Calculated properties

When NiSe4W (P2/c, no. 13) is calculated with PBEsol+DMFT, the calculated electronic band gap is 0.0 eV.
We ran r2SCAN on Al2B3N5 (Imm2, no. 44) (+2% biaxial strain in the (001) plane) and found that its cell length a is 2.815 Å, its unit-cell edge length b is 14.00 Å, its unit cell dimension c is 3.946 Å, its crystal density is 3.342 g cm⁻³, its mean distance to the closest neighbouring atom is 1.650 Å and its shortest Al nearest-neighbour distance is 1.834 Å.
When Ti4VC4 (I4/m) (on the lattice of Ti4HfC4) is calculated with PBEsol, the lowest zone-center optical phonon frequency (negative if imaginary) is 215.3 cm-1.
When BaCaHSb (P-6m2, no. 187) is calculated with HSE06, the volume per atom is 29 Å^3/atom.